| formula | symmetry | method | modulus of rigidity (G) [GPa] | Young's modulus (Y) [GPa] |
|---|---|---|---|---|
| Al3Fe3Mn2 | Cm, No. 8 | r2SCAN | 62 | 157 |
| In2Te4V | P-3m1, No. 164 | r2SCAN+rVV10 | 15 | 39 |
| Gd3NOSe2 | C2/m, No. 12 | r2SCAN | 42 | 107 |
| HfSe6Zr2 | P-3m1, No. 164 | r2SCAN+rVV10 | 24 | 59 |
| Ca24FeO36Ru5 | P-3, No. 147 | r2SCAN | 61 | 156 |
| Mg5Te4S | I-4m2 | r2SCAN+rVV10 | 14 | 38 |
| Na5BrCl4 | R-3m | r2SCAN | 16 | 41 |
| Au3Yb | Pmmn, No. 59 | PBEsol | 24 | 66 |